DFT results

Crystal & Case & Functional & Shortest Ca–S bond length, q = 0 [Å] & Ca off-site displacement, q = 0 [Å] & Shortest Ca–S bond length, q = -1 [Å] & Ca off-site displacement, q = -1 [Å] & Shortest Ca–S bond length, q = -2 [Å] & Ca off-site displacement, q = -2 [Å] \\
\hline
1T-hafnium disulfide & calcium-for-hafnium substitution (CaHf) & HSE06 & 2.60 & 0.75 & 2.71 & 0.02 & 2.70 & 0.00 \\